| crystal | space group | theory | net magnetic moment [μB/atom] |
|---|---|---|---|
| NbVW2O10 | C2 | WC | 0.14 |